{"compound": "double perovskite barium erbium niobate", "method": "r²SCAN", "nearest neighbours (Nb–O) [Å]": 2.00, "nearest neighbours (Er–O) [Å]": 2.21, "nearest neighbours (Ba–O) [Å]": 2.98}